{"compound": "Ga-site vacancy with 2 H atoms added, near the interface of Al2O3 on (0001) GaN", "system": "Al2O3/GaN interface 1, gallium-polar (0001) orientation of the GaN, 0.8 Å into the GaN", "method": "HISS", "remark": "one site in one model; a metastable level in HSE06; the same calculation in HSE06 missed its lab check", "transition level above valence band of GaN (0/-1) [eV]": 1.49}